According to r²SCAN, Hf4TiN5 (R-3m) has a rigidity modulus of 171 GPa and an E of 426 GPa.
According to HSE, AlFeN2 (P3m1, No. 156) has a computed band gap of 2.8 eV.
At the r²SCAN level, Ti2LiCO2 (P6_3/mmc, No. 194) shows a computed band gap of 0.0 eV.
According to r²SCAN, Pa4SmNd3O16 (P-4m2, No. 115) has a K0 of 204 GPa.
At the r²SCAN level, Ag3Pd (I4/mmm, No. 139) shows a formation energy from the elements of -0.1 eV atom⁻¹.
At the r2SCAN+rVV10 level, wurtzite beryllium selenide (P6_3mc, No. 186) shows an electron density-of-states effective mass of 0.66 m0, a hole DOS mass of 1.31 m0, a smallest splitting between the lowest and next conduction bands near the conduction band minimum of 3.87 eV, an electron effective mass in the lightest direction of 0.29 m0, an electron effective mass in the heaviest direction of 0.48 m0 and an abs(Ec↑ − Ec↓) of 0.00 eV.
According to GGA-PBEsol, Yb5P3O13H (P6_3, No. 173) has an energy to promote an f electron to empty band states (Hubbard-I limit) of 2.7 eV.
At the r²SCAN level, a (0001)-oriented Au2TiHf2C2 surface (R-3m, No. 166) (remark: on (0001), O next to Au, H to Au and Hf) shows a r2SCAN final-state (FS) energy of H2O split into neighbouring adsorbates of 0.64 eV.